First-principles data

Task: estimate the DD-PBE0 on HSE06 geometries result for platinum substituting for zinc in OZn (charge -1, spin 1/2, about Cs symmetry, nucleus: Zn with 4 O at 1.95 to 2.02 Å, 3.73 Å from the atom with the most spin) (remark: the isotropic part lacks core polarization).
Answer: isotropic part of the zinc-67 hyperfine coupling 8.02 MHz and Zn-67 anisotropic HFCC A$_{dip}$ (A∥ = A$_{iso}$ + 2A_dip) 0.70 MHz